compound  case  theory  remark  log10 of the net turnover frequency in s⁻¹ at 150 °C, neglecting competing reactions  log10 of the net turnover frequency in s⁻¹ at 250 °C, neglecting competing reactions  log10 of the net turnover frequency in s⁻¹ at 350 °C, neglecting competing reactions
amorphous Si<sub>3</sub>N<sub>4</sub> surface with 4.3 NH<sub>2</sub> nm⁻² and 4.3 NH nm⁻²  reaction Ru(C6H6)(chd) → Ru(C6H6)* + chd (Ru(C6H6)(chd) = (benzene)(1,3-cyclohexadiene)ruthenium) at a full inhibitor layer of acetylacetone (enol) (bound by Hacac + NH2* → C5H7O2* + NH3; 3.4 per nm²), less one molecule per cell,, 1.16 nm² cell, gas at 10 Pa  transition-state theory on HSE06-D3(BJ)//r2SCAN+rVV10  not checked against measurements; a spectator ligand has slipped on or left its metal; from a constrained structure, not a true saddle; its edge-sharing tetrahedra may be unusually reactive; one patch of a glass that a learned potential made; the slab has a lower form; the true top may be higher; with estimated vibrations  -36.4  -29.6  -25.0
bare Cu(111)  reaction [C5H7O2]* + Hf(OiPr)4 → OiPr* + [C5H7O2]Hf(OiPr)3* (Hf(OiPr)4 = tetraisopropoxohafnium) at a full inhibitor layer of acetylacetone (enol) (bound by Hacac → C5H7O2* + ½ H2; 2.7 per nm²), 1.48 nm² cell, gas at 10 Pa  transition-state theory on r2SCAN+rVV10  not checked against measurements; a product has no bond to the surface, and might desorb; an unconfirmed saddle; the product can fall back, so it assumes a further step that takes 1 s; with estimated vibrations  -3.1  -5.5  -7.1